{"formula": "isolated neutral Si–K atom pair", "case": "lowest electronic state obtained, classical binary collision, repulsive part of the potential only, energy in the centre-of-mass frame", "xc": "scalar-relativistic ωB97M-V", "remark": "not checked against measurements", "momentum-transfer cross section (at 100 eV) [Å²]": 3.40, "momentum-transfer cross section (at 300 eV) [Å²]": 1.83, "momentum-transfer cross section (at 1000 eV) [Å²]": 0.781, "momentum-transfer cross section (at 3000 eV) [Å²]": 0.334}
{"formula": "Pt2Si", "sg": "I4/mmm", "case": "interstitial Pt, in an open site, not as a dumbbell, lowest such form found", "xc": "r²SCAN + dilute-defect thermodynamics with r²SCAN vibrations", "remark": "not checked against measurements", "log10 of the equilibrium concentration per lattice site at 400 °C (stoichiometric crystal)": -18.8, "log10 of the equilibrium concentration per lattice site at 400 °C (0.2 at.% excess Pt)": -15.4, "log10 of the equilibrium concentration per lattice site at 400 °C (0.2 at.% excess Si)": -24.8}
{"formula": "melt-quenched amorphous InGaZnO4 (quench rate 3 K/ps)", "case": "metal atom (of those within 4 Å) whose 1s level changes most at interstitial H (charge +1)", "xc": "LAK on r²SCAN geometries", "remark": "such values missed their lab check; a learned potential made the glass; some sites include a lasting rearrangement of the glass", "size of the quadrupole coupling C_Q of ⁷¹Ga (mean over 5 sites where that is Ga) [MHz]": 15.8, "size of the quadrupole coupling C_Q of ⁷¹Ga (lowest of 5 sites where that is Ga) [MHz]": 3.3, "size of the quadrupole coupling C_Q of ⁷¹Ga (highest of 5 sites where that is Ga) [MHz]": 33.8, "scatter (1σ) of the size of the quadrupole coupling C_Q of ⁷¹Ga (over 5 sites where that is Ga) [MHz]": 11.5}
{"formula": "free-standing HfO2 slab (parent phase: antipolar orthorhombic Pbca, orientation: (001), cation layers: 6)", "case": "indexing cell 10.0 × 5.2 × 5.0 Å, biaxial strain: -3%, adsorbates: none", "xc": "LDA on r²SCAN+rVV10 geometries", "remark": "not checked against measurements", "surface energy (mean of both faces, relative to the equally strained crystal) [J/m²]": 2.13, "energy relative to the bulk monoclinic (P21/c) phase without strain [meV per cation]": 623.9, "energy of the equally strained crystal that it was cut from relative to the bulk monoclinic (P21/c) phase without strain [meV per cation]": 81.6, "magnitude of the difference between its faces' vacuum levels [eV]": 0.00}
{"formula": "fluorinated MgO(111) (13.1 bridging F/nm²) after O → 2 F exchange at 3.3 sites per nm²", "case": "0.92 nm² surface cell", "xc": "r²SCAN+rVV10", "remark": "a rebuilt layer, which a real surface needn't reach; from a provisional projection", "mean ICOHP of the intact back bonds to F before the modification (lifted surface Mg bonded to 2 F of the added atoms) [eV]": -1.32, "mean ICOHP of the intact back bonds to F after the modification (lifted surface Mg bonded to 2 F of the added atoms) [eV]": -1.16}
{"formula": "an isolated pair of neutral Cl and La atoms", "case": "lowest electronic state found, head-on collision, by centre-of-mass energy", "xc": "scalar-relativistic CCSD(T)", "remark": "not checked against measurements", "distance of closest approach (at 1000 eV) [Å]": 0.591, "distance of closest approach (at 3000 eV) [Å]": 0.4024}
{"formula": "hawleyite (cadmium sulphide)", "case": "C on the Cd site", "xc": "DD-RSH-CAM", "transition level above valence band (+2/+1) [eV]": 1.42, "transition level below conduction band (+2/+1) [eV]": 1.26, "transition level above valence band (+1/0) [eV]": 2.20, "transition level below conduction band (+1/0) [eV]": 0.48}
{"formula": "Ru(0001) with a quarter monolayer of atomic oxygen adsorbed at hcp hollows in a (2×2) arrangement", "case": "C atom (bonded to 3 C and Ru; one of 2 alike) of intact adsorbed Ru(EtCp)2, surface coverage 0.99 nm⁻²", "xc": "r²SCAN on r²SCAN+rVV10 geometries", "remark": "the hole is probably overscreened in this small cell", "Bader charge of C (with the core hole, counting its charge) [e]": -1.18, "adsorbate's gain of Bader electrons with the core hole (which overstates the charge transfer)": 0.45}
{"formula": "clean NiAl(110)", "case": "reaction Hf(NMe2)4 → Hf(NMe2)3* + NMe2* (Hf(NMe2)4 = tetrakis(dimethylamido)hafnium) at a full inhibitor layer of aniline (bound by aniline → C6H6N* + ½ H2; 4.3 per nm²), supercell area 0.92 nm², p_gas = 10 Pa", "xc": "transition-state theory on optB88-vdW//r²SCAN+rVV10", "remark": "not checked against measurements; from a constrained structure, not a true saddle; its electronic state is in doubt; the inhibitors move aside, over an unknown barrier; with estimated vibrations", "log10 of the rate constant of the reaction from the adsorbed state in s⁻¹ (250 °C)": -38.5}
{"formula": "Mg on the Si site at the Σ11 (113)[1-10] symmetric tilt grain boundary of fluorite-structured CoSi2", "case": "solute concentration per unit boundary area: 1.07 nm⁻²", "xc": "r²SCAN", "remark": "not checked against measurements", "segregation energy from the same sort of site in bulk CoSi2 (negative if bound) (most stable site) [eV]": -1.24}
{"formula": "one added water molecule (whole or as two hydroxyls) in amorphous Ga-Zn oxide (Ga:Zn = 5:1)", "case": "at a site beside a void where it rests at charge 0 as two hydroxyls, with O bonded to Ga at 1.93 Å, Ga at 2.11 Å, Ga at 2.11 Å, and O bonded to Ga at 1.93 Å, Ga at 1.97 Å", "xc": "r²SCAN", "remark": "a learned potential made the glass; not checked against measurements, and a related check on crystals missed; one site in one model", "energy as two hydroxyls less that as the whole molecule [eV]": -0.24}
{"formula": "monoclinic zirconium dioxide", "case": "vacancy-assisted diffusion of substitutional Ge on Zr sites, path: the lowest for long-range travel along one line, charge -4", "xc": "r²SCAN", "remark": "a rival form or path lies close; not checked against measurements", "lowest principal value of the saddle's elastic dipole less the ground state's orientation average (positive if it expands the crystal) [eV]": -14.3, "middle principal value of the saddle's elastic dipole less the ground state's orientation average (positive if it expands the crystal) [eV]": -10.0, "highest principal value of the saddle's elastic dipole less the ground state's orientation average (positive if it expands the crystal) [eV]": 8.9}
{"formula": "porous organosilica glass (SiCOH) with Me/Si = 2/3 (simulation cell: Si27C18O45H54)", "case": "reaction Si-O + HBr → Si-Br + H-O of one molecule with one Si-O bond, mean from a sample of 3 typical bonds", "xc": "rev-vdW-DF2 on r²SCAN+rVV10 geometries", "remark": "barely checked against measurements; the glass is a bond-switching model; probably about 0.2 eV too low, to judge by coupled cluster on molecules", "transition-state energy (relative to the free gas and the empty glass) [eV]": 1.12, "activation barrier (from the molecule's lowest state beside the bond) [eV]": 1.47}
{"formula": "AlHMe2 adsorbed on fluorinated α-Al2O3(0001), with 15.3 bridging F per nm²", "case": "coverage 0.73 per nm², intact", "xc": "RPBE-D3//r²SCAN+rVV10", "remark": "not checked against measurements; counts from the monomer, though the vapour can be largely dimers", "adsorption energy (negative if bound) [eV]": -0.31}
{"formula": "gaseous AsCl2(NEt2)⁺", "case": "doublet, cation of: dichloro(diethylamino)arsine", "xc": "ωB97X-D3(BJ)", "remark": "the ion is at best metastable", "Hirshfeld charge on the As atom [e]": 0.47, "least positive Hirshfeld charge on one Cl atom [e]": -0.03, "most positive Hirshfeld charge on one Cl atom [e]": -0.01, "Hirshfeld charge on the diethylamido ligand [e]": 0.57, "Hirshfeld spin population on the As atom": 0.02, "lowest Hirshfeld spin population on one Cl atom": 0.00}
{"formula": "an adlayer of PF3 on Mo/Si-terminated tetragonal MoSi2(110)", "case": "1.25 nm² cell", "xc": "RPBE//rev-vdW-DF2", "remark": "not checked against measurements", "mean adsorption energy per adsorbate (negative if bound) (0.8 per nm²) [eV]": -1.16, "mean adsorption energy per adsorbate (negative if bound) (1.6 per nm²) [eV]": -1.16, "mean adsorption energy per adsorbate (negative if bound) (2.4 per nm²) [eV]": -1.14, "mean adsorption energy per adsorbate (negative if bound) (3.2 per nm²) [eV]": -1.11, "mean adsorption energy per adsorbate (negative if bound) (4.0 per nm²) [eV]": -1.04, "mean adsorption energy per adsorbate (negative if bound) (4.8 per nm²) [eV]": -1.02}